We ran HSE06+D3(BJ) on the neutral point defect O_{i} in ordered Sn1.5Ge1.5N4 in R3, #146 (28-atom cell) and found that its calculated largest spacing between adjacent energy levels near the Fermi level is 2.141 eV and its calculated HOMO-LUMO energy gap ΔEHL is 2.141 eV.

We ran MACE-MPA-0 (machine-learned potential) on the (1 0 0) facet of Cr3B4 in Immm, #71 (7.2 Å film) and found that its γ_surf is 3.4 J/m^2.

We ran DFT (PBE) on CdTl2In2As4Se in R3m, #160 and found that its mass density is 6.108 g/cm3, its average nearest-neighbor distance is 2.694 angstrom, its unit cell dimension a is 4.429 angstrom, its lattice parameter c is 54.22 angstrom, its average distance between In and its 4 nearest neighbours is 2.696 angstrom and its average distance between Tl and its 4 nearest neighbours is 2.729 angstrom.

We ran PET-OMat-S (machine-learned potential) on a neutral Sb-on-In antisite in InGa2N2Sb in Cm (30-atom cell, from the pure elements) and found that its defect formation enthalpy ΔHf is 0.3 eV.

We ran LAK on the neutral point defect Va_{Ge} in ordered WSi1.5Ge0.5 in Amm2, #38 (36-atom cell, from the pure elements) (remark: doubtful: it includes the strain energy of another functional's geometry) and found that its defect formation enthalpy ΔHf is 1.7 eV.

We ran DFT (PBEsol) on the point defect Mg_{Zn} (next to 5 Pt and 1 Zn) in Pt3Zn3Ge2 in Pm, #6 (8.33% Mg) and found that its electronic density of states near the Fermi level (within about 0.4 eV) is 0.320 states/eV per atom.

We ran DFT (PBE) on the (1 1 0) facet of TiWSi4 in F222, #22 (8.0 Å film) and found that its work function Φ is 4.4 eV.

Experimentally, HfTiO4 (orthorhombic, Pbcn) has an optical gap of 3.42 eV (film, annealed, indirect allowed transition, XPS Hf:Ti 0.38:0.62, optical absorption). We ran HSEsol on a neutral H interstitial in HfTiO4 in C2/m (36-atom cell) and found that its calculated largest spacing between adjacent energy levels near the Fermi level is 3.677 eV, its calculated HOMO-LUMO energy gap ΔEHL is 1.315 eV, its net μ_spin per cell is 1 μ_B and its largest atomic spin magnetic moment is 0.603 μ_B.

When the (11-20) facet of In2GaSbAs2 in P3m1, #156 (4.4 Å film) is calculated with HSE06 hybrid DFT, the E_vac − E_CBM is 3.5 eV.

We ran PBE+D3 on Cd2ZnS2Se in I-4m2, #119 and found that its calculated lowest direct bandgap is 1.065 eV.

We ran revPBE on the (100) surface of V2Al5 in P4/mbm (13.4 Å film) (remark: doubtful: it includes the strain energy of another functional's geometry) and found that its γ_surf is 2.0 J/m^2.

We ran DFT (PBEsol) on the point defect Cd_{Mg} (site 2 of 2) in Mg6AlSn in P-6m2, #187 (1 in 18) (remark: doubtful: it includes the strain energy of another functional's geometry) and found that its substitutional energy is 0.0 eV.